First-principles data

Q: What does DFT (r2SCAN) give for La2PdPt3Al4 [P-4m2]?
A: The computed energy band gap is 0.00 eV.

Q: What does DFT (r2SCAN) give for ScMgAu2Al2 [P-3m1]?
A: The computed energy band gap is 0.00 eV.

Q: What does DFT (r2SCAN) give for Ag2AuIn [F-43m]?
A: The computed energy band gap is 0.00 eV.

Q: What does hybrid DFT (HSE06) give for ZnNiMnO(PO4)2 [Pnma]?
A: The computed energy band gap is 2.66 eV.

Task: estimate the hybrid DFT (HSE06) result for BaLaPdSe3 [Cmcm].
Answer: computed energy band gap 0.00 eV

Task: estimate the hybrid DFT (HSE06) result for Tl3CeSb2Se6 [C2/m].
Answer: computed energy band gap 1.13 eV

Q: What does DFT (r2SCAN) give for KRa2IO6 [Fm-3m]?
A: The computed energy band gap is 3.61 eV.

Q: What does DFT (r2SCAN) give for Ba6Sc2Ti4O17 [P6_3/mmc]?
A: The computed energy band gap is 3.08 eV.

Q: What does r²SCAN+rVV10 give for KBiGe2Cl8 [P-1]?
A: The computed energy band gap is 2.92 eV.

Q: What does hybrid DFT (HSE06) give for Sr2Cu(OH)6 (strontium hexahydroxocuprate(II)) [P2_1/c]?
A: The computed energy band gap is 4.39 eV.

Task: estimate the hybrid DFT (HSE06) result for Zr3Sn2S8 [C2/m].
Answer: computed energy band gap 1.03 eV

Task: estimate the hybrid DFT (HSE06) result for YbAl2Si2 [P-3m1].
Answer: computed energy band gap 0.00 eV

Q: What does DFT (r2SCAN) give for La3Y2In3 [Immm]?
A: The computed energy band gap is 0.00 eV.

Q: What does hybrid DFT (HSE06) give for Pd8Te2Se [C2/m]?
A: The computed energy band gap is 0.00 eV.

Q: What does hybrid DFT (HSE06) give for FePdSe4 [C2/m]?
A: The computed energy band gap is 0.00 eV.

Q: What does hybrid DFT (HSE06) give for Au3Sn5Sb [P2/m]?
A: The computed energy band gap is 0.00 eV.

Q: What does hybrid DFT (HSE06) give for AgNi2IO6 [R3]?
A: The computed energy band gap is 1.94 eV.

Q: What does hybrid DFT (HSE06) give for CsPbTaO4 [P21/m]?
A: The computed energy band gap is 4.25 eV.

Q: What does DFT (r2SCAN) give for Ca4SnSb [P4/mmm]?
A: The computed energy band gap is 0.00 eV.

Task: estimate the DFT (r2SCAN) result for Ba2SrAg6 [P6/mmm].
Answer: computed energy band gap 0.00 eV

Q: What does r²SCAN+rVV10 give for Ba2Te3 [P-1]?
A: The computed energy band gap is 1.06 eV.

Task: estimate the DFT (r2SCAN) result for Rh3Cu5 [R-3m].
Answer: computed energy band gap 0.00 eV

Task: estimate the DFT (r2SCAN) result for Tb4Si3S12 [P2_1/c] (remark: 4f levels left out).
Answer: computed energy band gap 2.69 eV

Q: What does hybrid DFT (HSE06) give for CdCrSnS4 [Imma]?
A: The computed energy band gap is 0.00 eV.

Task: estimate the DFT (r2SCAN) result for TaNbMnRu [P4mm].
Answer: computed energy band gap 0.00 eV

Q: What does hybrid DFT (HSE06) give for K4Ru2OCl10 (tetrapotassium decachloro-μ-oxodiruthenate) [I4/mmm]?
A: The computed energy band gap is 1.57 eV.

Q: What does hybrid DFT (HSE06) give for RbNi(CN)2Br [I4/mmm]?
A: The computed energy band gap is 3.59 eV.

Q: What does hybrid DFT (HSE06) give for ordered CoTe1.5Se0.5 [C2/m]?
A: The computed energy band gap is 0.00 eV.

Task: estimate the r²SCAN+rVV10 result for RbTlHfSe3 [P2_1/m].
Answer: computed energy band gap 1.26 eV

Q: What does hybrid DFT (HSE06) give for Ba2ZnSbS5 [Cmc2_1]?
A: The computed energy band gap is 0.00 eV.

Task: estimate the hybrid DFT (HSE06) result for YCu2ScO4 [P-3m1].
Answer: computed energy band gap 3.74 eV

Q: What does hybrid DFT (HSE06) give for Sn4SbAsTe2 [P2/m]?
A: The computed energy band gap is 0.00 eV.